Calculated properties

1. Ga₂Nb₃Ti₃ (Pmm2, orthorhombic): DFT-PBEsol N(E) within ~0.2 eV of E_F 1.321 states/eV per atom
2. AlRu₃ (Immm, orthorhombic): DFT-PBE N(E) within ~0.2 eV of E_F 0.957 states/eV per atom, Fermi velocity averaged over the Fermi surface 3.108 10⁵ m/s, polarization-averaged intraband plasma energy 5.022 eV, ρ_0λ averaged over transport directions 7.754 10⁻¹⁶ Ω m²
3. Mo₃NbTi₂ (Cmmm, orthorhombic): DFT (r2SCAN) N(E) within ~0.2 eV of E_F 1.001 states/eV per atom
4. Pt3IrAl4 (R3), +2% uniaxial strain along [0001], other dimensions held: revPBE N(E) within ~0.2 eV of E_F 0.466 states/eV per atom
5. B₂FeNi (I-4m2, tetragonal), (110) in-plane biaxial strain of -1.5%: DFT-PBEsol N(E) within ~0.2 eV of E_F 0.596 states/eV per atom, spin polarization ratio near the Fermi energy -57.34 %, max. atomic spin moment m_s 0.903 Bohr magnetons, total energy per atom referenced to zero strain 6.786 meV per atom, half-trace of the in-plane stress tensor (compression negative) -9.543 GPa
6. AlRh₄Ti₃ (Im-3m, cubic): DFT (LDA) N(E) within ~0.2 eV of E_F 1.212 states/eV per atom
7. CHfNTi₃ (Amm2, orthorhombic), under uniaxial strain of -3% in the [100] direction, other dimensions fixed: DFT-PBEsol N(E) within ~0.2 eV of E_F 0.562 states/eV per atom, total energy per atom referenced to zero strain 16.62 meV per atom, uniaxial tensile stress (negative in compression) -13.47 GPa
8. Ga4Sb3As (R3m): DFT (r2SCAN) (remark: doubtful) N(E) within ~0.2 eV of E_F 0.020 states/eV per atom
9. Ba₂MnSb₄Ti (I-4m2, tetragonal), shear strain of +2.25% between the [110] and [001] directions: DFT-PBE (remark: doubtful) N(E) within ~0.2 eV of E_F 0.523 states/eV per atom, spin polarization ratio near the Fermi energy -79.69 %, max. atomic spin moment m_s 3.616 Bohr magnetons, total energy per atom referenced to zero strain 1.200 meV per atom, shearing stress 0.558 GPa
10. Tl (P63/mmc): DFT (r2SCAN) N(E) within ~0.2 eV of E_F 0.408 states/eV per atom
11. Li₂O₄PbSi (Pmmm, orthorhombic): PBE+D3(BJ) N(E) within ~0.2 eV of E_F 0.077 states/eV per atom
12. Fe3Sn (Fm-3m): DFT-PBE N(E) within ~0.2 eV of E_F 0.888 states/eV per atom, Fermi velocity averaged over the Fermi surface 3.303 10⁵ m/s, spin polarization ratio near the Fermi energy -44.49 %, G_VRH 38.66 GPa, E_VRH 106.3 GPa, C11 153.9 GPa
13. Pt₂Se₆Zr (P-3m1, trigonal), uniaxially strained by +1% along [1-100]: PBE+D3(BJ) N(E) within ~0.2 eV of E_F 0.150 states/eV per atom, total energy per atom referenced to zero strain 0.800 meV per atom, uniaxial tensile stress (negative in compression) 1.201 GPa
14. Co3Au3Al2 (Fmmm): optB86b-vdW N(E) within ~0.2 eV of E_F 0.857 states/eV per atom, spin polarization ratio near the Fermi energy -72.47 %, max. atomic spin moment m_s 1.150 Bohr magnetons
15. fluorite-type Ga₂Pt (Fm-3m, cubic), (001) in-plane biaxial strain of -0.8%: DFT (LDA) N(E) within ~0.2 eV of E_F 0.375 states/eV per atom, Fermi velocity averaged over the Fermi surface 10.63 10⁵ m/s, total energy per atom referenced to zero strain 0.543 meV per atom, half-trace of the in-plane stress tensor (compression negative) -0.552 GPa
16. WMo (Cmmm): optB88-vdW N(E) within ~0.2 eV of E_F 0.540 states/eV per atom, Fermi velocity averaged over the Fermi surface 8.184 10⁵ m/s
17. AsGaTi₆ (P-6m2, hexagonal), (0001)-plane biaxial strain: +2%, cell clamped out of plane: DFT (LDA) N(E) within ~0.2 eV of E_F 0.951 states/eV per atom
18. columbium (Nb) (Im-3m, cubic), at 16 GPa: DFT-PBEsol N(E) within ~0.2 eV of E_F 1.373 states/eV per atom, Fermi velocity averaged over the Fermi surface 6.091 10⁵ m/s
19. YPd2Si2 (I4/mmm): vdW-DF-cx N(E) within ~0.2 eV of E_F 0.492 states/eV per atom
20. Sb₂SiZn (R3m, rhombohedral), at the lattice parameters of ZnSiBi₂: SCAN N(E) within ~0.2 eV of E_F 0.238 states/eV per atom, Fermi velocity averaged over the Fermi surface 4.112 10⁵ m/s
21. Bi₃Ga₂SbTl₂ (Pm, monoclinic), (001) in-plane biaxial strain of -3.6%: DFT-PBEsol N(E) within ~0.2 eV of E_F 0.481 states/eV per atom, total energy per atom referenced to zero strain 7.213 meV per atom, half-trace of the in-plane stress tensor (compression negative) -0.668 GPa
22. AgAuCu₄Sn₄ (Pm, monoclinic): DFT (LDA) N(E) within ~0.2 eV of E_F 0.349 states/eV per atom
23. Co2Ni2GeSi3 (Pm): DFT-PBE N(E) within ~0.2 eV of E_F 0.366 states/eV per atom
24. C₄Hf₃Ti₃ (P3m1, trigonal): WC N(E) within ~0.2 eV of E_F 0.396 states/eV per atom